{"compound": "O at the (11-23)[1-100] symmetric tilt grain boundary in hcp Ru", "system": "one solute atom per 0.83 nm²", "method": "r2SCAN meta-GGA", "remark": "not checked against measurements; the host has moments that may be an artifact", "free-surface segregation energy from an interstitial site in bulk Ru (negative if bound) (solute at its most stable site on either fracture surface) [eV]": -4.28}
{"compound": "manganese–thallium neutral-atom pair in isolation", "system": "lowest electronic state found, spin-unrestricted", "method": "scalar-relativistic ωB97M-V", "remark": "unlike r2SCAN's", "net number of unpaired spins (1.2 Å apart)": 4, "net number of unpaired spins (1.5 Å apart)": 2}
{"compound": "a-In-Zn-O (cation ratio In:Zn = 1:1)", "system": "O atom (bonded to 3 In and 1 Zn; 2.76 Å from the defect) at interstitial H (charge +1; as a hydroxyl; nearest metals In at 2.5 Å, In at 2.6 Å, In at 2.9 Å, In at 3.2 Å and Zn at 3.2 Å)", "method": "LAK on r2SCAN geometries", "remark": "such values missed their lab check; a learned potential made the glass; includes a lasting rearrangement of the glass", "quadrupole coupling C_Q of ¹⁷O [MHz]": 1.40}
{"compound": "the gas-phase reaction TiCl3Br → TiCl3 + Br", "method": "CCSD(T)//PBE0-D3(BJ)", "bond dissociation enthalpy at 298 K [kJ/mol]": 312.7}
{"compound": "aqueous cleavage of the B-O bond of B(OH)2-OSi(OH)3 (a cluster model of borosilicate glass) by water (helped by NH4⁺)", "system": "3 further explicit waters, etchant at 1 mol/L, associative path", "method": "LC-ωPBE-D3(BJ)/SMD//B3LYP-D4", "remark": "this method missed its lab check; the change with temperature is unreliable", "log10 of the Eyring rate per bond in s⁻¹ (80 °C, 1 mol/L of etchant)": 2.0}
{"compound": "non-crystalline SiO2 with 4.1 surface OH groups per square nanometer", "system": "reaction O-H* + RuCp2 → O-Ru(C5H5)* + CpH (RuCp2 = bis(cyclopentadienyl)ruthenium) at a full inhibitor layer of butylphosphonic acid (bound by BuPO3H2 + OH* → PC4H10O3* + H2O; 3.4 per nm²), less one molecule per cell,, 1.45 nm² cell, gas at 10 Pa", "method": "transition-state theory on rev-vdW-DF2//r2SCAN+rVV10", "remark": "not checked against measurements; an unconfirmed saddle; one patch of a glass that a learned potential made; the slab has a lower form; with estimated vibrations", "log10 of the rate constant of the reaction from the adsorbed state in s⁻¹ (250 °C)": -10.7}
{"compound": "a-InGaZnO4", "system": "O atom (bonded to 1 In, 1 Ga and 2 Zn; 3.84 Å from the defect) at an O vacancy (charge 0; the missing O was bonded to 2 Ga and 1 Zn; nearest metals In at 2.1 Å, Zn at 2.1 Å, Ga at 2.2 Å, Ga at 2.9 Å and In at 3.2 Å)", "method": "HSE06 on r2SCAN geometries", "remark": "such values missed their lab check; a learned potential made the glass", "quadrupole coupling C_Q of ¹⁷O [MHz]": 1.60}
{"compound": "Si(100)-(2×1):H surface (initially one H per dimer atom) with HCl added at a coverage of 0.8 nm⁻²", "system": "recoil ejection of SiH2 from the surface, kick along the outward normal to the group SiH2 as a whole, which has 2 Si-Si bonds to the surface and whose Si lies 1.78 Å below the highest atom, 1.18 nm² cell at 0 K, one trajectory after a recoil of 6.438 eV", "method": "r2SCAN molecular dynamics", "largest displacement in the slab (as the SiH2 comes clear) [Å]": 0.68}
{"compound": "reaction CH2CHCHO* + O* → CH2CHCO* + OH* on the Rh(111) surface", "method": "optB88-vdW//rev-vdW-DF2", "remark": "the same calculation in rev-vdW-DF2 missed its lab check", "activation barrier from the separately adsorbed reactants [eV]": 1.55}
{"compound": "Si(CH2SiH3)2(OH)–CH2SiH3 in aqueous solution", "system": "before any attack on the bond shown by the dash", "method": "B3LYP-D4/C-PCM", "Si-C distance (bond to the leaving group) [Å]": 1.870}
{"compound": "Au", "space_group": "Fm-3m", "system": "diffusion of interstitial oxygen, under 1 bar of O2, as if the solution stayed dilute and no compound formed", "method": "r2SCAN+rVV10 + harmonic transition-state theory on rescaled r2SCAN geometries and vibrations", "remark": "the same calculation in r2SCAN missed its lab check on diffusivities", "log10 of the permeability in atoms/(m s) (100 °C)": -4.8, "log10 of the permeability in atoms/(m s) (400 °C)": 5.5, "log10 of the permeability in atoms/(m s) (800 °C)": 10.3}
{"compound": "free-standing ZrO2 slab (parent phase: polar orthorhombic Pca21, orientation: (011), cation layers: 8)", "system": "polar axis c, with 1 × (F⁻ added on the positive face and H⁺ added on the negative face) per 38 Å² cell", "method": "one-shot HSE06 on r2SCAN+rVV10 orbitals and geometries", "remark": "not checked against measurements; rough, as the bare film leaves this phase", "energy change from the bare film (per pair of charges put on the faces, taking up HF, negative if favorable) [eV]": -1.184}
{"compound": "Y–Ge co-doped polar o-phase ZrO2 (Pca2_1) with Y on 6.25% and Ge on 3.12% of cation sites, compensated by vacancies on 1.56% of O sites", "system": "stress-free, one quasi-random Zr29Y2GeO63 cell", "method": "HSE06 hybrid DFT", "remark": "not checked against measurements", "lattice constant a [Å]": 5.271, "lattice constant b [Å]": 5.075, "lattice constant c [Å]": 5.105}
{"compound": "binding of the C5H7O2⁻ anion to [Cd(H2O)7]²⁺ yielding [Cd(C5H7O2)(H2O)5]⁺ + 2 H2O in water", "system": "ligand, in any protonation state: acetylacetonate", "method": "LC-ωPBE-D3(BJ)/SMD//B3LYP-D4 with no outer waters", "remark": "the same calculation in ωB97M-V/SMD missed its lab check; the method's mean absolute error on like measurements is 8.8 log units", "log10 of the binding constant at 25 °C": 9.8}
{"compound": "a shorted capacitor of polar (Pca21) Hf0.5Zr0.5O2 (001) between Rh(110) electrodes", "system": "8 cation planes thick, ordered alloy, fcc Rh strained to fit the film, abrupt single-domain model, polarization counted from cubic fluorite, polarized from bottom to top, with one O moved from the film's outermost layer into the electrode at the bottom interface, one per 79 Å², neutral cell, planes counted from the interface that the polarization points away from", "method": "r2SCAN+rVV10", "remark": "not checked against measurements; the moved atom left the layer that it was put in", "density of states at the Fermi level in cation plane 1 [per eV per cation]": 0.063, "density of states at the Fermi level in cation plane 2 [per eV per cation]": 0.0046, "density of states at the Fermi level in cation plane 3 [per eV per cation]": 0.00026, "density of states at the Fermi level in cation plane 4 [per eV per cation]": 1.9e-05, "density of states at the Fermi level in cation plane 5 [per eV per cation]": 3.3e-05, "density of states at the Fermi level in cation plane 6 [per eV per cation]": 0.00043}
{"compound": "isolated Mo adatom on Co(0001) at an A step (square microfacet)", "method": "RPBE", "remark": "the same calculation in r2SCAN+rVV10 missed its lab check on barriers; functionals disagree on its spin", "hopping barrier on the upper terrace [eV]": 0.299, "hopping barrier along the step's foot [eV]": 0.522, "Ehrlich-Schwoebel barrier by a hop (descent saddle less terrace saddle) [eV]": 0.680, "barrier for descending the step by exchange, from its upper edge [eV]": 0.139, "Ehrlich-Schwoebel barrier by exchange (descent saddle less terrace saddle) [eV]": 0.072}
{"compound": "gas-phase reaction ZrH(NMe2)3 → Zr(NMe2)3 + H", "method": "PBE0-D3(BJ)", "Zr-H distance to the leaving ligand in the reactant [Å]": 1.895, "total Wiberg-Mayer bond order to the leaving ligand": 0.79, "relaxed force constant of the bond that breaks [N/m]": 138, "Bader charge on the leaving ligand in the reactant [e]": -0.60, "electronic dissociation energy to unrelaxed fragments [kJ/mol]": 329}
{"compound": "Ni6MgSi6", "space_group": "P6/mmm", "system": "r2SCAN structure", "method": "r2SCAN + Boltzmann transport with a constant mean free path", "remark": "this method missed its lab check; a component's sign depends on the scattering that is assumed; so anisotropic that a polycrystal's value can lie far from the mean", "ordinary weak-field Hall coefficient at 295 K (negative if electron-like) (field along a) [×10⁻¹⁰ m³/C]": -1.59, "ordinary weak-field Hall coefficient at 295 K (negative if electron-like) (field along c) [×10⁻¹⁰ m³/C]": -4.32, "ordinary weak-field Hall coefficient at 295 K (negative if electron-like) (averaged over directions) [×10⁻¹⁰ m³/C]": -2.50}
{"compound": "N in an interstitial site of the (112) symmetric tilt grain boundary about [1-10] in θ-CuAl2", "system": "one solute atom per 0.83 nm²", "method": "RPBE", "remark": "not checked against measurements", "segregation energy from an interstitial site in bulk CuAl2 (negative if bound) (most stable site) [eV]": 0.01}
{"compound": "W(110) (clean surface)", "system": "reaction Mo(CO)6 → Mo(CO)5* + CO* at a full inhibitor layer of trichloro(propyl)silane (bound by Si(nPr)Cl3 → SiC3H7* + 3 Cl*; 1.3 per nm²), 1.48 nm² cell", "method": "r2SCAN+rVV10", "remark": "an unconfirmed saddle; the inhibitors move aside, over an unknown barrier", "reacting Mo-C distance at the transition state [Å]": 3.16, "reacting Mo-W distance at the transition state [Å]": 3.13, "reacting C-W distance at the transition state [Å]": 2.52}
{"compound": "one Mn atom on suspended single-layer 1T-TiS2 with a closest-spaced pair of V_S, one per face", "system": "at the transition state for passing through", "method": "r2SCAN+rVV10", "distance from the sheet's mid-plane [Å]": 1.15, "Bader charge of Mn [e]": 0.93, "Hirshfeld moment of Mn [μB]": 3.81, "net spin moment [μB]": 1, "shortest Mn-S distance [Å]": 2.19, "shortest Mn-Ti distance [Å]": 2.76}
{"compound": "BaNiO3-type TiBaSe3", "system": "r2SCAN structure", "method": "PBEsol + Boltzmann transport with a constant mean free path", "remark": "not checked against measurements; without dispersion, so weakly bound layers or chains may lie too far apart", "transverse orbital magnetoresistance Δρ/ρ (averaged over three axes, with field times mean free path at 100 T nm) [%]": 3.9, "transverse orbital magnetoresistance Δρ/ρ (averaged over three axes, with field times mean free path at 1000 T nm) [%]": 60, "longitudinal orbital magnetoresistance Δρ/ρ (averaged over three axes, with field times mean free path at 100 T nm) [%]": 1.6, "longitudinal orbital magnetoresistance Δρ/ρ (averaged over three axes, with field times mean free path at 1000 T nm) [%]": 17}
{"compound": "isolated Ti atom on substrate-free 1H-WSe2 single layer with a through-thickness Se divacancy, one Se atom missing from each face at the same lateral site", "method": "r2SCAN+rVV10", "remark": "not checked against measurements; leaving the opening costs more", "barrier to pass through the sheet from where it lands [eV]": 2.35}
{"compound": "electron-induced heterolytic cleavage SOF → SO⁺ + F⁻ in the gas phase", "method": "B2GP-PLYP-D3(BJ)//ωB97X-D3(BJ)", "remark": "not checked against measurements", "thermochemical threshold energy at 0 K [eV]": 10.50}